[PET-OMat-S (machine-learned potential)] Ge2Y2Te5 [P-3m1]: elastic modulus C44 = 17.98 GPa
[rigid-ion Morse (force field)] cubic BaTiO3 [Pm-3m], -4.5% biaxial strain in the (001) plane: strain energy = 39.75 meV per atom, mean in-plane stress σ∥ (positive = tensile) = -11.92 GPa
[DFT (r2SCAN)] ScRu2 [P63/mmc], +2.25% biaxial strain in the (10-10) plane: calculated band gap Eg = 0.00 eV; vs experimental value: unstrained ScRu2 (C14, P63/mmc): band gap = 0 eV (a metal, no gap)
[PBE+D3(BJ)] WMoSe4 [P2_1/m], uniaxial strain ε = -1.2% along [100]: lattice parameter along the a axis = 5.838 Å, lattice parameter b = 3.288 Å, lattice constant c = 12.66 Å, theoretical density = 8.162 g/cm3, avg. NN distance rNN = 2.543 Å, shortest Mo–neighbor distance in the first coordination shell = 2.509 Å